DFT results

| crystal | system | method | result |
|---|---|---|---|
| third transition state in the aqueous cleavage of the Ge-Ge bond of Ge(OH)F2-GeH3 (a cluster model of germanium) by HF2⁻ | 3 further explicit waters, etchant at 1 mol/L, associative path; at this point: Ge-Ge breaks and H transfer | ωB97M-V/SMD//B3LYP-D4 | Ge-Ge Wiberg bond order (bond to the leaving group) 0.05; IAO net charge q(Ge) of the central atom 1.90 e; IAO partial charge of the leaving germanium atom -0.39 e |
| first transition state in the aqueous cleavage of the Ge-Ge bond of GeH3-GeH3 (a cluster model of germanium) by water (helped by NH3) | 3 further explicit waters, etchant at 1 mol/L, direct path with no adduct; at this point: Ge-O forms, Ge-Ge breaks and H transfer | ωB97M-V/SMD//B3LYP-D4 | Ge-Ge Wiberg bond order (bond to the leaving group) 0.24; IAO net charge q(Ge) of the central atom 0.71 e; IAO partial charge of the leaving germanium atom -0.35 e; Ge-O Wiberg bond order (forming bond) 0.60 |
| intermediate in the aqueous cleavage of the Ge-Ge bond of Ge(OH)-Ge at a corner of a ten-atom cage cut from germanium and capped with H, as on a (111) face (a cluster model of germanium) by OH⁻ | 3 further explicit waters, etchant at 1 mol/L, direct path with no adduct; at this point: with the bond broken and a new group on the center | ωB97M-V/SMD//B3LYP-D4 | Ge-Ge Wiberg bond order (bond to the leaving group) 0.06; IAO net charge q(Ge) of the central atom 0.90 e; IAO partial charge of the leaving germanium atom -0.38 e |
| first intermediate in the aqueous cleavage of the Ge-Ge bond of Ge(GeH3)(OH)2-GeH3 (a cluster model of germanium) by HF2⁻ | no further explicit waters, etchant at 1 mol/L, associative path; at this point: adduct | ωB97M-V/SMD//B3LYP-D4 | Ge-Ge Wiberg bond order (bond to the leaving group) 0.92; IAO net charge q(Ge) of the central atom 0.98 e; IAO partial charge of the leaving germanium atom 0.24 e; Ge–F Wiberg index for the newly created bond 0.38 |